Computed values

Compound  Case  Functional  Remark  Result
a-InGaZnO (In:Ga:Zn = 4:2:3)  O atom (bonded to 2 In and 1 Ga; 2.89 Å from the defect) at interstitial H (charge +1; as a hydroxyl; nearest metals Zn at 2.4 Å, In at 2.5 Å, Zn at 2.5 Å, In at 2.6 Å and In at 2.6 Å)  HSE06 on r2SCAN geometries  such values missed their lab check; a learned potential made the glass  ¹⁷O C_Q 5.26 MHz
NiSi(111) slab with one Mg atom substituted at the Si site 4.9 Å below its Ni/Si-terminated surface  lattice parameters b < a < c  rev-vdW-DF2  -  vertical position of Mg above the clean surface's outermost atoms -4.79 angstrom; off-site displacement of Mg 0.19 angstrom; nearest-neighbor Mg–Ni distance 2.46 angstrom; nearest-neighbor Mg–Si distance 2.73 angstrom; AIM atomic charge q_Mg 1.49 e; largest atomic displacement in the host lattice 0.31 angstrom
hydroxylated m-ZrO2(-111) slab with 4.5 bridge-bonded OH per nm² of surface  Cl atom (in ClF; bonded to F, and to 2 O of the surface) of reacted ClF3 (split into ClF (on O) and 2 × F (on Zr)), θ = 0.75 nm⁻²  PBEsol ΔSCF on r2SCAN+rVV10 geometries  not checked against measurements; other products may be lower; less sure, as electrons probably drifted into a level that the hole pulls down  Cl 2p3/2 chemical shift referenced to the chlorine atom bonded to 3 F in the free ClF3 molecule -4.81 eV
non-crystalline In2O3  O atom (bonded to 3 In; 3.43 Å from the defect) at an O vacancy holding two H (charge +2; as one H on metal and a hydroxyl; the missing O was bonded to 4 In; nearest metals In at 1.9 Å, In at 2.2 Å, In at 2.3 Å, In at 2.5 Å and In at 3.7 Å)  HSE06 on r2SCAN geometries  such values missed their lab check; a learned potential made the glass  ¹⁷O C_Q 5.22 MHz
a-InGaZnO (In:Ga:Zn = 2:1:1)  O atom (bonded to 1 In, 1 Ga and 1 Zn; 2.91 Å from the defect) at an O vacancy holding one H (charge -1; as H on metal; the missing O was bonded to 1 In and 2 Ga; nearest metals Ga at 1.9 Å, In at 2.0 Å, Ga at 2.7 Å, Zn at 3.1 Å and Zn at 3.3 Å)  HSE06 on r2SCAN geometries  such values missed their lab check; a learned potential made the glass; it may ionize in a larger cell; metals trap two of the electrons, and in HSE06 such forms are almost never as stable as charge +1  ¹⁷O C_Q 5.57 MHz
aqueous conversion of [VO(C2H5NO2)(OH)2(H2O)2]⁺ (distorted octahedral, singlet, ligand bound by 1 carboxyl O, protonated at amine N) to [VO2(C2H5NO2)(H2O)2]⁺ (trigonal bipyramidal, singlet, ligand bound by 1 carboxyl O, protonated at amine N)  balanced by liquid water; ligand, in any protonation state: glycinate  LC-ωPBE-D3(BJ)/SMD//B3LYP-D4 with no outer waters  not checked against measurements  standard Gibbs energy change (ΔG°, 25 °C) -15.5 kJ mol⁻¹
bare monoclinic HfO2(001) substrate  ordered monolayer of the thiol C11H24OS (R-SH → RS* + H*, R = 11-hydroxyundecyl, H* on a surface anion), 3.79 molecules/nm², 1 per cell  rev-vdW-DF2  this kind of calculation missed its lab check  d_SAM (top uncoated-surface atom to top adsorbate atom, excl. H) 11.1 angstrom
amorphous Si3N4 with 4.3 NH2 and 4.3 NH per nm²  tricarbonyl(trimethylenemethane)ruthenium adsorbed on a full inhibitor layer of 2,2,6,6-tetramethyl-3,5-heptanedione (enol) (bound by Hthd + NH2* → C11H19O2* + NH3; 1.7 per nm²), less one molecule per cell,, 1.16 nm² cell  transition-state theory on r2SCAN+rVV10  not checked against measurements; one patch of a glass that a learned potential made; the reference layer relaxed to a lower form; the slab has a lower form; with estimated vibrations  activation energy for molecular desorption from the Arrhenius equation at 250 °C 0.66 eV; log10 of the prefactor of molecular desorption in s⁻¹ at 250 °C 17.6; log10 of the molecular desorption rate constant in s⁻¹ at 150 °C 9.7; log10 of the molecular desorption rate constant in s⁻¹ at 250 °C 11.2; log10 of the molecular desorption rate constant in s⁻¹ at 350 °C 12.2
clean Ru(0001) vs. amorphous SiO2 with 4.1 OH/nm²  initial uptake of bis(cyclopentadienyl)ruthenium after the inhibitor trimethoxy(propyl)silane (100 Pa; a layer with a one-molecule gap in each cell wherever it stays), P_prec = 10 Pa  transition-state theory on optB88-vdW//r2SCAN+rVV10 (no better than guessing on published processes)  r2SCAN+rVV10 missed its lab check on sticking probabilities; first steps on ideal surfaces, not a film's selectivity; one patch of a glass that a learned potential made; the slab has a lower form; this approach missed its lab check on selectivity; uptake on Ru(0001) is rough  log10 of the uptake selectivity for Ru(0001) over SiO2 (ratio of rates) at 250 °C 17.2; log10 of the uptake selectivity for Ru(0001) over SiO2 (ratio of rates) at 350 °C 14.5
RhCl3···HCOOH precursor complex on the gas-phase protolysis pathway to Rh(HCOO)Cl2 + HCl  spin multiplicity 1  ωB97M-V//ωB97X-D3(BJ)  not checked against measurements; a ground state's spin is unsure  enthalpy relative to the separated reactants at 298 K -114.4 kJ mol⁻¹
reaction W(C6H6)2(g) + 5 SiH2I2(g) → WSi2(s) + 3 SiI2(g) + 6 C2H2(g) + 3 H2(g) + 4 HI(g)  -  r2SCAN+rVV10//rev-vdW-DF2  this method missed its lab check, putting depositions too far uphill  reaction energy without zero-point or thermal corrections 18.53 eV; ΔrG at 200 °C, pi = 1 bar for every gas 10.41 eV; ΔrG at 300 °C, pi = 1 bar for every gas 8.91 eV; ΔrG at 400 °C, pi = 1 bar for every gas 7.39 eV
TS2 for cleavage of the In–O bond of the In2O3 model cluster In(OH)2(H2O)-OIn(OH)2(H2O) by H3PO4 in water  3 further explicit waters, etchant at 1 mol/L, a path on which the metal first binds the new group; at this point: H transfer  B3LYP-D4/C-PCM  -  indium–oxygen separation along the bond to the leaving group 2.170 angstrom; absolute value of the imaginary frequency 150 1/cm
B in-diffusion at Al/Sc-terminated Al3Sc(111)  B areal density 1.1 nm⁻², from the energetically preferred site in the top 2.15 Å to that 2.15–4.3 Å below the surface  r2SCAN+rVV10 + harmonic transition-state theory on rescaled rev-vdW-DF2 geometries and vibrations  not checked against measurements; a host atom moved far off its site  common logarithm of the first-order rate constant (s⁻¹) at 200 °C -10.4; common logarithm of the first-order rate constant (s⁻¹) at 300 °C -6.4; common logarithm of the first-order rate constant (s⁻¹) at 400 °C -3.6
gaseous TiClBr2  name: dibromochlorotitanium  binary-encounter-Bethe (BEB) theory on Hartree-Fock orbitals with an ωB97M-V threshold  not checked against measurements; its ionization threshold is unsure; Hartree-Fock's electronic state may differ from DFT's  k_ion (Maxwellian electrons, kBT = 2 eV) 4.3e-16 m³/s; k_ion (Maxwellian electrons, kBT = 3 eV) 3.5e-15 m³/s; k_ion (Maxwellian electrons, kBT = 5 eV) 2.2e-14 m³/s; k_ion (Maxwellian electrons, kBT = 10 eV) 1.1e-13 m³/s
cuprite red copper oxide  titanium interstitial defect (Ti_i)  HSE06  a lower state may be missing; this method missed its lab check on levels  PL band width W(300 K) for electron capture by the +3 state 0.45 eV
a-InGaZnO (In:Ga:Zn = 2:1:3)  O atom (bonded to 4 In; 3.05 Å from the defect) at interstitial H (charge -1; as H on metal; nearest metals Zn at 1.6 Å, Zn at 1.7 Å, In at 2.9 Å, In at 3.1 Å and Zn at 3.3 Å)  LAK on r2SCAN geometries  such values missed their lab check; a learned potential made the glass; usually not the lowest form at this charge  ¹⁷O C_Q -1.18 MHz